Computed values

1. tetragonal ordered Sr0.5Ca0.5S2 [P4/nbm]: PET-OMAD-S (machine-learned potential) enthalpy of formation -1.46 eV atom⁻¹
2. monoclinic NaTaI6 [C2/m]: r2SCAN+rVV10 (remark: doubtful: it includes the strain energy of another functional's geometry) enthalpy of formation -1.00 eV atom⁻¹